First-principles data

- W3MoIr2Cu2 (space group Pm), under biaxial strain of -1.5% in the (010) plane: r²SCAN average volume per atom 14.1 Å3/atom
- MnZnO2 (space group P-6m2): vdW-DF-cx (remark: not the ground state) magnetization M 1.24 μB per atom